DFT results

| Formula | Symmetry | System | Method | Result |
|---|---|---|---|---|
| ZrCaGeO5 | P-1 | lutetium replacing zirconium (site 2 of 2), sublattice concentration 1/4 | DFT (r2SCAN) | a 5.576 Å; cell parameter along the b axis 5.822 Å; lattice parameter c 7.489 Å; average of the 6 shortest interatomic distances from the doping site 2.152 Å; volumetric strain based on volume per atom 0.822 % |
| VBa3O6 | Cmc2_1 | - | DFT (r2SCAN) | a 10.45 Å; cell parameter along the b axis 13.12 Å; lattice parameter c 5.766 Å |
| Ga2AgAu2Sc | P-3m1 | hafnium replacing scandium, sublattice concentration 1/6 | DFT (r2SCAN) | a 4.450 Å; lattice parameter c 6.180 Å; average of the 14 shortest interatomic distances from the doping site 3.005 Å; volumetric strain based on volume per atom -0.079 % |
| SnPb2S2Te | P-3m1 | - | DFT (r2SCAN) | a 4.320 Å; lattice parameter c 10.56 Å; mass density 7.053 g/cc; average nearest-neighbor distance 3.012 Å; minimum atomic pair distance r_min 2.951 Å |
| TiO2(B) | C2/m | Zr substituting for Ti (6-fold site), 1 in 12 | DFT (PBEsol) | a 12.25 Å; cell parameter along the b axis 3.749 Å; lattice parameter c 6.578 Å; average of the 6 shortest interatomic distances from the doping site 2.072 Å; volumetric strain based on volume per atom 1.972 % |
| Cu8Ge | I4/mmm | cobalt replacing copper (next to 10 Cu and 2 Ge), sublattice concentration 1/24 | DFT (PBEsol) | a 7.601 Å; lattice parameter c 3.627 Å; average of the 12 shortest interatomic distances from the doping site 2.536 Å; volumetric strain based on volume per atom -0.535 % |
| WP2 | Cmc21 | Sn substituting for P (4-fold site), 1 in 24 | DFT (r2SCAN) | a 3.190 Å; cell parameter along the b axis 11.26 Å; lattice parameter c 5.028 Å; average nearest-neighbor distance at the doped site 2.407 Å; volumetric strain based on volume per atom 1.788 % |
| Ga4NPAs2 | Amm2 | tellurium replacing arsenic, sublattice concentration 1/8 | DFT (r2SCAN) | a 3.808 Å; cell parameter along the b axis 7.571 Å; lattice parameter c 10.75 Å; average of the 4 shortest interatomic distances from the doping site 2.635 Å; volumetric strain based on volume per atom 2.092 % |
| Y3Ir2AgIn3 | P31m | - | DFT (r2SCAN) | a 7.679 Å; lattice parameter c 3.833 Å |
| NbLaSi3 | P6_3/mmc | - | DFT (r2SCAN) | a 6.219 Å; lattice parameter c 5.838 Å; mass density 5.367 g/cc; average nearest-neighbor distance 2.601 Å; minimum atomic pair distance r_min 2.409 Å |
| Ta3AsP2 | P-6m2 | - | DFT (r2SCAN) | a 3.347 Å; lattice parameter c 10.08 Å |
| ceria (CeO2) | Fm-3m | Lu substituting for Ce, 1 in 16 | DFT (r2SCAN) | a 5.428 Å; average of the 8 shortest interatomic distances from the doping site 2.339 Å; volumetric strain based on volume per atom -0.502 % |